compound, system, method, remark, result
zinc-blende boron phosphide, "Si incorporated on the P sublattice (Si_P), defect charge -1, concentration 1e20 cm⁻³, carrier-phonon scattering not included", PBEsol (partly with r2SCAN force constants) + T-matrix and Boltzmann transport, the same calculation in r2SCAN missed its lab check on dopants that give free carriers; the change in the bonds probably reaches beyond the atoms calculated, mean phonon-defect scattering rate (1.5 THz) 0.0021 ns⁻¹; mean phonon-defect scattering rate (2 THz) 0.0064 ns⁻¹; mean phonon-defect scattering rate (3 THz) 0.031 ns⁻¹; mean phonon-defect scattering rate (4 THz) 0.10 ns⁻¹; mean phonon-defect scattering rate (6 THz) 1.6 ns⁻¹; mean phonon-defect scattering rate (8 THz) 8.4 ns⁻¹
SiCl2F2 adsorbed on Si-terminated TaSi2(10-12), -, detailed balance with unit sticking on r2SCAN+rVV10//rev-vdW-DF2, the same calculation in rev-vdW-DF2 missed its lab check on binding energies, log10 of the desorption rate constant in s⁻¹ (200 °C) 12.9; log10 of the desorption rate constant in s⁻¹ (300 °C) 13.4; log10 of the desorption rate constant in s⁻¹ (400 °C) 13.7